First-principles data

sodium calcium cobalt hydride (NaCaCoH6) (F-43m, cubic), (110) facet, 7.3 Å slab by HSEsol => ionisation energy 6.42 eV
mercury phosphide (HgP2) (P4_32_12, tetragonal), (001) facet, 9.8 Å slab by HSE06 => calculated min. direct gap 2.022 eV